| formula | symmetry | theory | calculated E_onset − E_g [eV] | direct absorption edge (α = 10 μm⁻¹) [eV] | α at 589 nm (direct transitions only) [per μm] | theoretical maximum power conversion efficiency of a 0.5 μm thick solar cell from direct absorption [%] |
|---|---|---|---|---|---|---|
| monoclinic Li₃NiCo₂O₆ | C2/m, no. 12 | r2SCAN+U shifted to the HSE06 gap | 0.19 | 2.62 | 3.8 | 21.1 |
| triclinic C₂₀H₂₀N₂O₈Zn | P1̄, no. 2 | r2SCAN+rVV10 shifted to the HSE06 gap | 1.07 | 4.40 | 0.00 | 2.1 |